Simulation summary

monolayer CuSbP2S6 in the CuInP2S6 structure, uniform polarization reversal at fixed lattice
functional: PBEsol
remark: not checked against measurements
polarization reversal barrier: 143.19 meV per 10-atom cell